First-principles data

We ran the study of a defect (r2SCAN+rVV10, against HSE06's band edges) on the hydrogen interstitial in Y2Te2S in R-3m and found that its defect formation enthalpy at mid-gap EF under the growth conditions most favourable to the defect is 1.14 eV.

When the chlorine interstitial in wolframite-type ScTaO4 is calculated with the study of a defect (r2SCAN, against HSE06's band edges), the defect formation enthalpy at mid-gap EF under the growth conditions most favourable to the defect is 5.35 eV and the E_f(Cl_i) at EF = E_VBM + Eg/2 with μ_Cl at its elemental value is 4.15 eV.